Calculated properties

Q: What does r2SCAN give for Mg3Au4In4 (Immm)?
A: The imaginary part of the dielectric constant due to interband transitions at 0.5 eV is 136, the imaginary part of the dielectric constant due to interband transitions at 0.75 eV is 83, the imaginary part of the dielectric constant due to interband transitions at 1 eV is 62, the imaginary part of the dielectric constant due to interband transitions at 1.25 eV is 43, the imaginary part of the dielectric constant due to interband transitions at 1.5 eV is 32 and the imaginary part of the dielectric constant due to interband transitions at 2 eV is 15.

Task: estimate the r2SCAN result for CaY2Si2 (P4/mbm).
Answer: imaginary part of the dielectric constant due to interband transitions at 3 eV 14 and imaginary part of the dielectric constant due to interband transitions at 5 eV 8.2

Q: What does r2SCAN give for Li7Sn2 (Cmmm)?
A: The imaginary part of the dielectric constant due to interband transitions at 0.5 eV is 5.3, the imaginary part of the dielectric constant due to interband transitions at 0.75 eV is 8.1, the imaginary part of the dielectric constant due to interband transitions at 1 eV is 17, the imaginary part of the dielectric constant due to interband transitions at 1.25 eV is 16, the imaginary part of the dielectric constant due to interband transitions at 1.5 eV is 17 and the imaginary part of the dielectric constant due to interband transitions at 2 eV is 21.

Task: estimate the r²SCAN+rVV10 result for CaY2Sb2 (P4/mbm).
Answer: imaginary part of the dielectric constant due to interband transitions at 3 eV 11 and imaginary part of the dielectric constant due to interband transitions at 5 eV 8.3

Q: What does r2SCAN give for Sr2Rh3PdAs4 (P-4m2)?
A: The imaginary part of the dielectric constant due to interband transitions at 3 eV is 5.9 and the imaginary part of the dielectric constant due to interband transitions at 5 eV is 7.3.

Task: estimate the r2SCAN result for HfMoAl (Imma).
Answer: imaginary part of the dielectric constant due to interband transitions at 3 eV 14 and imaginary part of the dielectric constant due to interband transitions at 5 eV 7.3

Q: What does r2SCAN give for PuPd (Pnma)?
A: The imaginary part of the dielectric constant due to interband transitions at 0.5 eV is 51, the imaginary part of the dielectric constant due to interband transitions at 0.75 eV is 42, the imaginary part of the dielectric constant due to interband transitions at 1 eV is 34, the imaginary part of the dielectric constant due to interband transitions at 1.25 eV is 29, the imaginary part of the dielectric constant due to interband transitions at 1.5 eV is 25 and the imaginary part of the dielectric constant due to interband transitions at 2 eV is 19.

Task: estimate the r2SCAN result for NbWZn4 (F-43m).
Answer: imaginary part of the dielectric constant due to interband transitions at 0.5 eV 55, imaginary part of the dielectric constant due to interband transitions at 0.75 eV 27, imaginary part of the dielectric constant due to interband transitions at 1 eV 24, imaginary part of the dielectric constant due to interband transitions at 1.25 eV 31, imaginary part of the dielectric constant due to interband transitions at 1.5 eV 25 and imaginary part of the dielectric constant due to interband transitions at 2 eV 19

Q: What does r2SCAN give for ErNi2B2 (C2/c)?
A: The imaginary part of the dielectric constant due to interband transitions at 0.5 eV is 57, the imaginary part of the dielectric constant due to interband transitions at 0.75 eV is 43, the imaginary part of the dielectric constant due to interband transitions at 1 eV is 32, the imaginary part of the dielectric constant due to interband transitions at 1.25 eV is 21, the imaginary part of the dielectric constant due to interband transitions at 1.5 eV is 22 and the imaginary part of the dielectric constant due to interband transitions at 2 eV is 15.

Q: What does r2SCAN give for LaPdAu2 (Cmcm)?
A: The imaginary part of the dielectric constant due to interband transitions at 0.5 eV is 45, the imaginary part of the dielectric constant due to interband transitions at 0.75 eV is 40, the imaginary part of the dielectric constant due to interband transitions at 1 eV is 34, the imaginary part of the dielectric constant due to interband transitions at 1.25 eV is 22, the imaginary part of the dielectric constant due to interband transitions at 1.5 eV is 18 and the imaginary part of the dielectric constant due to interband transitions at 2 eV is 15.

Q: What does r2SCAN give for LaSc3Al8 (R3m)?
A: The imaginary part of the dielectric constant due to interband transitions at 0.5 eV is 56, the imaginary part of the dielectric constant due to interband transitions at 0.75 eV is 36, the imaginary part of the dielectric constant due to interband transitions at 1 eV is 36, the imaginary part of the dielectric constant due to interband transitions at 1.25 eV is 35, the imaginary part of the dielectric constant due to interband transitions at 1.5 eV is 37 and the imaginary part of the dielectric constant due to interband transitions at 2 eV is 31.

Task: estimate the r2SCAN result for TiV3Ru4 (Pmmm).
Answer: imaginary part of the dielectric constant due to interband transitions at 0.5 eV 68, imaginary part of the dielectric constant due to interband transitions at 0.75 eV 39, imaginary part of the dielectric constant due to interband transitions at 1 eV 31, imaginary part of the dielectric constant due to interband transitions at 1.25 eV 26, imaginary part of the dielectric constant due to interband transitions at 1.5 eV 29 and imaginary part of the dielectric constant due to interband transitions at 2 eV 35

Task: estimate the r2SCAN result for Mg3IrZn2 (P2/m).
Answer: imaginary part of the dielectric constant due to interband transitions at 3 eV 12 and imaginary part of the dielectric constant due to interband transitions at 5 eV 4.7

Task: estimate the r2SCAN result for Sc3RuIn (Fmmm).
Answer: imaginary part of the dielectric constant due to interband transitions at 3 eV 16 and imaginary part of the dielectric constant due to interband transitions at 5 eV 8.8

Q: What does r2SCAN give for La2PdCu3As4 (P-4m2)?
A: The imaginary part of the dielectric constant due to interband transitions at 0.5 eV is 42, the imaginary part of the dielectric constant due to interband transitions at 0.75 eV is 24, the imaginary part of the dielectric constant due to interband transitions at 1 eV is 18, the imaginary part of the dielectric constant due to interband transitions at 1.25 eV is 13, the imaginary part of the dielectric constant due to interband transitions at 1.5 eV is 16 and the imaginary part of the dielectric constant due to interband transitions at 2 eV is 21.

Q: What does r2SCAN give for Sc2MgC (R-3m)?
A: The imaginary part of the dielectric constant due to interband transitions at 3 eV is 6.3 and the imaginary part of the dielectric constant due to interband transitions at 5 eV is 5.3.

Q: What does r2SCAN give for Nb4AuSiC2 (P-6m2)?
A: The imaginary part of the dielectric constant due to interband transitions at 0.5 eV is 46, the imaginary part of the dielectric constant due to interband transitions at 0.75 eV is 52, the imaginary part of the dielectric constant due to interband transitions at 1 eV is 51, the imaginary part of the dielectric constant due to interband transitions at 1.25 eV is 45, the imaginary part of the dielectric constant due to interband transitions at 1.5 eV is 29 and the imaginary part of the dielectric constant due to interband transitions at 2 eV is 20.

Task: estimate the r2SCAN result for CrRuRhSi (F-43m).
Answer: imaginary part of the dielectric constant due to interband transitions at 3 eV 20 and imaginary part of the dielectric constant due to interband transitions at 5 eV 13

Q: What does r2SCAN give for Ti2NiP2 (P63/mmc)?
A: The imaginary part of the dielectric constant due to interband transitions at 0.5 eV is 60, the imaginary part of the dielectric constant due to interband transitions at 0.75 eV is 49, the imaginary part of the dielectric constant due to interband transitions at 1 eV is 40, the imaginary part of the dielectric constant due to interband transitions at 1.25 eV is 33, the imaginary part of the dielectric constant due to interband transitions at 1.5 eV is 27 and the imaginary part of the dielectric constant due to interband transitions at 2 eV is 15.

Q: What does r2SCAN give for BaPt3 (R-3m)?
A: The imaginary part of the dielectric constant due to interband transitions at 3 eV is 6.7 and the imaginary part of the dielectric constant due to interband transitions at 5 eV is 5.4.

Q: What does r2SCAN give for CaNi2Si2 (I4/mmm)?
A: The imaginary part of the dielectric constant due to interband transitions at 3 eV is 8.7 and the imaginary part of the dielectric constant due to interband transitions at 5 eV is 6.5.

Q: What does r2SCAN give for TmNiP (P63/mmc)?
A: The imaginary part of the dielectric constant due to interband transitions at 3 eV is 6.5 and the imaginary part of the dielectric constant due to interband transitions at 5 eV is 8.9.

Q: What does r2SCAN give for Sr2Pd6SiB (R-3m)?
A: The imaginary part of the dielectric constant due to interband transitions at 3 eV is 9.3 and the imaginary part of the dielectric constant due to interband transitions at 5 eV is 4.6.

Q: What does r2SCAN give for Rh2Cu3Zn3 (Pmmm)?
A: The imaginary part of the dielectric constant due to interband transitions at 3 eV is 14 and the imaginary part of the dielectric constant due to interband transitions at 5 eV is 7.4.